Simulation summary

DFT (PBE) gives HfVO4(010) (space group #65) (6.7 Å thick layer) (remark: doubtful) a spin polarisation in the vicinity of the Fermi level of 100 %. r2SCAN meta-GGA predicts that a N-on-O substitution (NO) (site 3 of 3) in SrHfO3 (space group #63) (8.33% N-doped) has an a-axis lattice constant of 8.080 Å, a unit-cell parameter b of 8.301 Å, a c lattice constant of 8.190 Å, a mean distance between the dopant and its 2 nearest neighbours of 2.156 Å and a change in cell volume per atom of 1.053 %. DFT (PBEsol) predicts that a Ge-on-Ga substitution (GeGa) in Pd5GaAs (space group #123) (1-in-4 replacement) has a substitutional energy of 0.64 eV. r2SCAN meta-GGA gives NiAsP(010) (space group #29) (11.1 Å thick layer) a work function Φ of 4.84 eV. DFT (PBEsol) gives V2RuFe(110) (space group #123) (6.2 Å thick layer) (remark: doubtful) a largest atomic spin magnetic moment of 0.899 μB. DFT-LDA predicts that a neutral missing O atom (VO) in a sheet of H2CdO2 (vs. pure elements, 35 atoms/cell) (remark: doubtful: it includes the strain energy of another functional's geometry) has a defect formation enthalpy ΔHf of 3.50 eV. PET-OMat-S (machine-learned potential) predicts that BaS2(001) (space group #63) (15.0 Å thick layer) has a surface energy γ of 0.29 J m⁻². EAM (force field) predicts that TiW (space group #65) has an atomic volume of 16.8 Å³/atom.